PBEsol gives ordered Sr0.5Ca0.5GaHF4 (space group I4/mmm) ((100) biaxial strain, ε = +1%) a mean atomic volume of 13.4 Å³ per atom.